hybrid DFT (HSE06) run on Al1 Fr1 S2 in C2/c, no. 15 finished: electron band mass = 0.30 m_0
DFT (r2SCAN) run on F6 Hg1 In2 Mn1 in Fm3̄m, no. 225 finished: electron band mass = 1.27 m_0
rVV10 run on Hf1 S10 Sn4 in C2/m, no. 12 (remark: doubtful) finished: electron band mass = 0.70 m_0
hybrid DFT (HSE06) run on TlPF6 in R-3 finished: electron band mass = 0.76 m_0